We ran DFT-r2SCAN on neutral O_i in ordered Sn0.25Si0.25Ge0.5 [R3m] (32-atom simulation cell) and found that its near-Fermi-level density of states (DOS, window half-width ≈ 0.4 eV) is 0.053 states/eV per atom.
When a 2D slab of Bi1 S3 Sb1 [P21/m] (thickness of 3 layers) is calculated with PBE+D3(BJ), the average nearest-neighbor distance ⟨dNN⟩ is 2.666 Å, the thickness excluding van der Waals radii is 24.89 Å and the mean interlayer spacing ⟨d⟩ is 9.165 Å.
We ran PET-MAD-S 1.6 (machine-learned potential) on the (11-20) surface plane of Cd1 Li1 Sn1 [P63/mmc] (slab thickness = 9.6 Å) and found that its surface energy σ is 0.53 J m⁻².
We ran DFT-PBE on ordered CdS0.5Se0.5 [P4/mmm] (remark: doubtful) and found that its near-Fermi-level density of states (DOS, window half-width ≈ 0.4 eV) is 0.122 states/eV per atom.
When a sheet of Sn2PtS4Se2 [C2/m] (2 layers) is calculated with SevenNet-l3i5+D3(BJ) (machine-learned potential), the energy of cleavage is 0.41 J m⁻².
We ran DFT-PBE on a 2D slab of ordered Nb0.5Ta0.5SSe (remark: doubtful) and found that its near-Fermi-level density of states (DOS, window half-width ≈ 0.4 eV) is 0.646 states/eV per atom.
We ran DFT-PBEsol on neutral Vac_O (next to 1 Mn and 3 V) in Li2 Mn1 O8 V3 [R3] (28-atom simulation cell) and found that its total spin magnetic moment of the cell is 16 Bohr magnetons and its maximum local spin moment is 4.115 Bohr magnetons.
When Zn_Ga in Ga1 In1 O3 [R-3] (1 in every 8 substituted) is calculated with DFT-PBE, the total spin magnetic moment of the cell is 0.999 Bohr magnetons and the maximum local spin moment is 0.101 Bohr magnetons.